Computed values

Ga1 Ni4 Sb1 Zr2 (space group C2/m, no. 12) / HSE / theoretical band gap E_g: 0.0 eV
Ba2 Ge1 Pd1, (11-20) slab, about 9 Å thick (on the ordered crystal's own axes), with Au for the outermost Pd / HSE / theoretical band gap E_g: 0.0 eV
As2 Na1 O7 Sc1 (space group C2, no. 5) / r2SCANh / theoretical band gap E_g: 5.5 eV
IrNiSi (space group F-43m), (110) surface, 15.4 Å film / v2-sregTM / theoretical band gap E_g: 0.0 eV
SrCu3 (space group R-3m), (11-20) surface, 6.2 Å film / N12-SX / theoretical band gap E_g: 0.0 eV
Ba2 Ga1 Pd1 Rh1 (space group P4/nmm, no. 129), (100) face, 8.9 Å film / HSE / theoretical band gap E_g: 0.0 eV
In2 Mg1 Rh3 (space group P-3m1, no. 164), (10-10) face, 7.7 Å film / HSE / theoretical band gap E_g: 0.0 eV
As1 Fe5 Sb3 (space group Imm2, no. 44) / HSE / theoretical band gap E_g: 0.0 eV